Simulation summary

TiPt$_{2}$Zn$_{2}$(100) surface (space group C2/m), 9.2 Å thin film by vdW-DF-C09 (remark: doubtful: it includes the strain energy of another functional's geometry) -> surface energy σ 2.41 J m-2
Ca3Pd2Sn3 (space group C2/m), (010) surface, 6.9 Å film by PBEsol -> surface energy σ 1.13 J m-2
RbCuO$_{2}$(100) surface (space group Cmcm), 7.3 Å thin film by HSE06 -> surface energy σ 0.24 J m-2
Sr2TcO4 (space group I4/mmm), (001) surface, 6.4 Å film by r2SCAN -> surface energy σ 0.83 J m-2
TaW2MoP4 (space group P-6m2), (11-20) surface, 6.5 Å film by HSE06 (remark: doubtful: it includes the strain energy of another functional's geometry) -> surface energy σ 2.71 J m-2
Cd5SSe4 (space group Immm), (100) surface, 3.9 Å film by PBEsol -> surface energy σ 0.37 J m-2
calcium molybdate(110) surface (space group I4$_{1}$/amd), 7.8 Å thin film by r2SCAN -> surface energy σ 0.58 J m-2
Y$_{3}$NiIn$_{2}$Ga$_{3}$(10$\bar{1}$0) surface (space group P$\bar{6}$2m), 18.4 Å thin film by HSE06 (remark: doubtful: it includes the strain energy of another functional's geometry) -> surface energy σ 0.99 J m-2
YbAu$_{3}$(100) surface (space group Pmmn), 9.9 Å thin film by r2SCAN -> surface energy σ 0.88 J m-2
bismuth trifluoride(0001) surface (space group P$\bar{3}$c1), 7.2 Å thin film by PBEsol+D3 (remark: doubtful: it includes the strain energy of another functional's geometry) -> surface energy σ 0.50 J m-2
Ca$_{4}$Pd$_{2}$N(100) surface (space group I4/mmm), 7.0 Å thin film by HSE03 (remark: doubtful: it includes the strain energy of another functional's geometry) -> surface energy σ 0.63 J m-2
Sc$_{5}$As$_{4}$Se(010) surface (space group Immm), 8.1 Å thin film by MACE-MPA-0 (machine-learned potential) -> surface energy σ 0.70 J m-2
MgLaZn(10$\bar{1}$0) surface (space group P$\bar{6}$2m), 12.7 Å thin film by r²SCAN+SOC (remark: doubtful: it includes the strain energy of another functional's geometry) -> surface energy σ 1.05 J m-2
Zr$_{2}$TaMoC$_{4}$(11$\bar{2}$0) surface (space group R3m), 6.4 Å thin film by r2SCAN -> surface energy σ 3.01 J m-2
HfTiAuCu (space group P4mm), (110) surface, 9.3 Å film by r2SCAN -> surface energy σ 1.78 J m-2
ScIrO4 (space group P21/c), (010) surface, 7.6 Å film by optB86b-vdW (remark: doubtful: it includes the strain energy of another functional's geometry) -> surface energy σ 1.77 J m-2
Zr$_{4}$CuC$_{2}$N(11$\bar{2}$0) surface (space group R$\bar{3}$m), 6.6 Å thin film by r2SCAN -> surface energy σ 2.49 J m-2
In3GaP2Sb2 (space group R3m), (11-20) surface, 6.5 Å film by r²SCAN+D3(BJ)-ATM -> surface energy σ 0.67 J m-2
Cd$_{2}$ZnSeTe$_{2}$(010) surface (space group Cmc2$_{1}$), 11.4 Å thin film by r²SCAN+SOC (remark: doubtful: it includes the strain energy of another functional's geometry) -> surface energy σ 0.27 J m-2
Ir$_{5}$Rh$_{4}$(001) surface (space group Immm), 5.7 Å thin film by MACE-MPA-0 (machine-learned potential) -> surface energy σ 2.79 J m-2
Cs$_{3}$H$_{2}$F(001) surface (space group Immm), 19.6 Å thin film by SCAN+rVV10 (remark: doubtful: it includes the strain energy of another functional's geometry) -> surface energy σ 0.28 J m-2
CdSn$_{4}$Se$_{5}$(001) surface (space group I4/mmm), 14.7 Å thin film by PET-OMat-S (machine-learned potential) -> surface energy σ 0.16 J m-2
AgInZrTe$_{3}$(010) surface (space group P2$_{1}$/m), 8.2 Å thin film by mBEEF (remark: doubtful: it includes the strain energy of another functional's geometry) -> surface energy σ 0.25 J m-2
Br$_4$Cl$_2$RuTl$_2$ (0 0 1) surface (space group C2/m, No. 12), film 17.5 angstroms in thickness by PBEsol -> surface energy σ 0.09 J m-2
NbV$_{2}$W$_{3}$Mo$_{6}$(010) surface (space group Cmmm), 9.4 Å thin film by MS-PBEl (remark: doubtful: it includes the strain energy of another functional's geometry) -> surface energy σ 3.68 J m-2
Ag$_{2}$In$_{3}$(100) surface (space group C2/m), 9.0 Å thin film by optB88-vdW -> surface energy σ 0.50 J m-2
LaAu$_{4}$(001) surface (space group I4/mmm), 4.8 Å thin film by TM (remark: doubtful: it includes the strain energy of another functional's geometry) -> surface energy σ 1.13 J m-2
Pd$_{2}$AuZn$_{6}$(10$\bar{1}$0) surface (space group P$\bar{6}$2m), 12.7 Å thin film by PET-OMAD-S (machine-learned potential) -> surface energy σ 1.31 J m-2
Ni3Ge2 (space group R-3m), (0001) surface, 6.1 Å film by PET-OMat-S (machine-learned potential) -> surface energy σ 1.23 J m-2
KNa$_{2}$Sb(110) surface (space group Fm$\bar{3}$m), 5.4 Å thin film by LDA (VWN) (remark: doubtful: it includes the strain energy of another functional's geometry) -> surface energy σ 0.33 J m-2
TiFeCoGa (space group F-43m), (110) surface, 4.1 Å film by MACE-MPA-0 (machine-learned potential) -> surface energy σ 2.08 J m-2
OsBiSe(010) surface (space group P2$_{1}$/c), 9.6 Å thin film by PBEsol -> surface energy σ 1.09 J m-2